DFT results

vdW-DF3-opt1 predicts that AsSb (space group P21/m) (remark: doubtful: it includes the strain energy of another functional's geometry) has a ΔE (vs. C2/m phase) of 93.06 meV atom⁻¹.
DFT (PBEsol) gives YCuS2 (space group Pnma, no. 62) a ΔE (vs. C2/m phase) of 12.42 meV atom⁻¹.
SevenNet-l3i5 (machine-learned potential) gives Nb3Cr (space group Immm, no. 71) a ΔE (vs. C2/m phase) of 0.00 meV atom⁻¹.
RPA@r2SCAN gives ScO2 (space group I4_1/amd, no. 141) a ΔE (vs. C2/m phase) of 466.8 meV atom⁻¹.